Calculated properties

| Formula | Symmetry | Theory | Harmonic mean of the directional hole effective masses [m₀] | Energy of mixing ΔE_mix (reference states: CdGaSbS and CdInSbS, both in space group R3m) [meV per atom] |
|---|---|---|---|---|
| Cd3GaIn2S3Sb3 | Cm, No. 8 | hybrid DFT (HSE06) | 0.133 | -0.636 |